Simulation summary

Q: What does r²SCAN give for a (110) film of CaCuBi (approximately 9 Å thick, with Sr on the outermost Ca sites)?
A: The electron affinity is 2.61 eV.

Q: What does HSE06 give for a (010)-oriented surface of Cd5ZnO6 in C2/m (thickness t = 14.7 Å)?
A: The electron affinity is 4.53 eV.

Q: What does r²SCAN give for the (010) surface of ZnTiO3 in Cmc21 (13.7 Å film)?
A: The electron affinity is 3.73 eV.

Task: estimate the vdW-DF-cx result for a (100)-oriented surface of ordered Cs0.2Rb0.8Br in Immm (thickness t = 9.8 Å).
Answer: electron affinity 1.88 eV